Calculated properties

[RPA@r²SCAN] trigonal TeS₂ in #164: energy difference ΔE with respect to the C2 phase = 83.86 meV/atom